Compound	System	Theory	Remark	Al 2p3/2 XPS peak position on a binding-energy scale zeroed at the adsorbate-free surface's vacuum level and calibrated with one measured line [eV]
amorphous Al₂O₃ surface at a coverage of 7.2 OH per nm²	surface Al atom (bonded to 4 O, and to C of the adsorbate; 1.5 Å below the adsorbate-free surface's top heavy atom) beside intact adsorbed CH2, at a coverage of 0.90/nm²	HSE06 ΔSCF on r²SCAN+rVV10 geometries	one small patch, and a learned potential made the glass; the surface is metastable, as it has a lower form; its calibration, in a metal, may not carry over; at best metastable, as a reacted form is lower; a bond of the surface opens	79.36